At the PET-OMAD-S (machine-learned potential) level, TaNbP2 (P-6m2) (at 16 GPa) shows a lowest optical phonon frequency at Γ (imaginary shown as negative) of 194.6 cm-1.

According to PBEsol, F6 K2 Li1 Mn1 (Fm-3m, cubic) has an a-axis length of 7.969 Å, a crystallographic density D_x of 3.334 g/cc and a mean NN distance of 2.122 Å.

At the LDA level, Hg1 Ti3 (Pm-3m, cubic) shows an enthalpy of formation of -0.2 eV atom⁻¹.

At the rev-vdW-DF2 level, Cr2 I2 O1 S1 (Pmm2, orthorhombic) shows a volume per atom of 23 Å^3/atom.